Calculated properties

Q: What does LAK on r²SCAN geometries give for a Ga atom (bonded to 4 O; 3.57 Å from the defect) at an O vacancy holding two H (charge +2; as one H on metal and a hydroxyl; the missing O was bonded to 3 In and 1 Zn; nearest metals In at 1.8 Å, Zn at 2.0 Å, In at 2.4 Å, In at 2.6 Å and Ga at 3.5 Å) in InGaZnO4 in the amorphous state (remark: such values missed their lab check; a learned potential made the glass; includes a lasting rearrangement of the glass)?
A: The ⁷¹Ga C_Q is -12.9 MHz.